Simulation summary

The (11-20) surface of Sc2InS (R3m, rhombohedral) (3.5 Å film) was studied in rev-vdW-DF2 (remark: doubtful: it includes the strain energy of another functional's geometry), where its surface energy equals 1.21 J/m2.

The (100) surface of Ti4CoCu3 (I4mm) (6.4 Å film) was studied in r2SCAN, where its surface energy equals 1.90 J/m2.

The (11-20) surface of CoNiCu4 (P3m1, trigonal) (7.5 Å film) was studied in HSE06 (remark: doubtful: it includes the strain energy of another functional's geometry), where its surface energy equals 1.51 J/m2.

Within PBEsol, the (10-10) surface of ScZrN2 (R-3m, rhombohedral) (9.2 Å film) is found to have a surface energy of 3.19 J/m2.

The (11-20) surface of LaZrSbO6 (P312, trigonal) (8.1 Å film) was studied in HSE06, where its surface energy equals 1.24 J/m2.

The (11-20) surface of BeZn2Se2Te (P3m1, trigonal) (8.0 Å film) was studied in HSE06, where its surface energy equals 0.36 J/m2.

Within PBEsol, the (100) surface of FeRhPd (P4/nmm) (4.0 Å film) is found to have a surface energy of 2.39 J/m2.

Within r2SCAN+D3(BJ), the (10-11) surface of Ca3Sn (P63/m, hexagonal) (12.4 Å film) is found to have a surface energy of 0.97 J/m2.

The (11-20) surface of BaTlAs (P3m1) (11.5 Å film) was studied in optB88-vdW (remark: doubtful: it includes the strain energy of another functional's geometry), where its surface energy equals 0.57 J/m2.

The (11-20) surface of In3Se (R-3m, rhombohedral) (5.9 Å film) was studied in vdW-DF3-opt1 (remark: doubtful: it includes the strain energy of another functional's geometry), where its surface energy equals 0.44 J/m2.

The (100) surface of MgPt2Al (I4/mmm, tetragonal) (8.2 Å film) was studied in LDA (remark: doubtful: it includes the strain energy of another functional's geometry), where its surface energy equals 1.72 J/m2.

Within r2SCAN+SOC, the (11-20) surface of MgPb2Sn2S5 (R3m, rhombohedral) (6.0 Å film) (remark: doubtful: it includes the strain energy of another functional's geometry) is found to have a surface energy of 0.43 J/m2.

Within PBEsol, the (100) surface of ordered In0.4Al0.6P (C2, monoclinic) (13.3 Å film) is found to have a surface energy of 1.12 J/m2.

Within TM, the (100) surface of InSeO3F (P21/m, monoclinic) (8.4 Å film) (remark: doubtful: it includes the strain energy of another functional's geometry) is found to have a surface energy of 0.49 J/m2.

Within PBEsol, the (10-11) surface of Fe2Co2Al (R-3m) (9.9 Å film) is found to have a surface energy of 3.10 J/m2.

Within HSE12s, the (11-20) surface of Ti2SnN (R3m, rhombohedral) (6.1 Å film) (remark: doubtful: it includes the strain energy of another functional's geometry) is found to have a surface energy of 1.56 J/m2.

The (001) surface of Ti3Zn2O (P4132, cubic) (10.1 Å film) was studied in HISS (remark: doubtful: it includes the strain energy of another functional's geometry), where its surface energy equals 2.02 J/m2.

Within vdW-DF2, the (001) surface of BaAg4Sb2 (P42/mnm, tetragonal) (11.2 Å film) (remark: doubtful: it includes the strain energy of another functional's geometry) is found to have a surface energy of 0.55 J/m2.

Within r2SCAN, the (101) surface of V4MoPt5 (P4/mmm, tetragonal) (10.6 Å film) (remark: doubtful: the cell isn't fully relaxed) is found to have a surface energy of 2.56 J/m2.

The (110) surface of Pt2Ni8Ga (C2/m, monoclinic) (6.9 Å film) was studied in HISS (remark: doubtful: it includes the strain energy of another functional's geometry), where its surface energy equals 1.51 J/m2.

The (110) surface of Y5Cu4Al (P4/mmm, tetragonal) (7.3 Å film) was studied in PBEsol, where its surface energy equals 1.25 J/m2.

The (11-20) surface of InAlAsSb (R3m, rhombohedral) (6.5 Å film) was studied in r2SCAN, where its surface energy equals 0.57 J/m2.

The (110) surface of ordered Zr0.8Ti0.2In (P4/mmm, tetragonal) (6.5 Å film) was studied in r2SCAN, where its surface energy equals 1.35 J/m2.

The (10-10) surface of Pb3SnS4 (R-3m) (4.8 Å film) was studied in HSE06, where its surface energy equals 0.21 J/m2.

Within HSE06, the (110) surface of Fe4Ir (I4/m) (9.1 Å film) (remark: doubtful: it includes the strain energy of another functional's geometry) is found to have a surface energy of 2.11 J/m2.

Within HSE06, the (100) surface of HfCoSi2 (Cmcm, orthorhombic) (9.3 Å film) (remark: doubtful: it includes the strain energy of another functional's geometry) is found to have a surface energy of 2.09 J/m2.

Within r2SCAN, the (010) surface of Pb5S3Te2 (R-3m) (4.3 Å film) is found to have a surface energy of 0.20 J/m2.

Within HSE06, the (110) surface of Au5Cu3 (P4/mmm, tetragonal) (8.0 Å film) (remark: doubtful: it includes the strain energy of another functional's geometry) is found to have a surface energy of 1.10 J/m2.

Within HSE06, the (001) surface of Zr2CuSi4 (Cmcm, orthorhombic) (9.2 Å film) (remark: doubtful: it includes the strain energy of another functional's geometry) is found to have a surface energy of 1.95 J/m2.

The (11-20) surface of CrMoCN (P-3m1, trigonal) (4.1 Å film) was studied in PBEsol, where its surface energy equals 3.28 J/m2.

The (0001) surface of NiSnSb (R-3m, rhombohedral) (14.1 Å film) was studied in rMS-RPBEl, where its surface energy equals 0.41 J/m2.

The (100) surface of Cs2RuO2Cl4 (I4/mmm, tetragonal) (14.5 Å film) was studied in SevenNet-0 (machine-learned potential), where its surface energy equals 0.06 J/m2.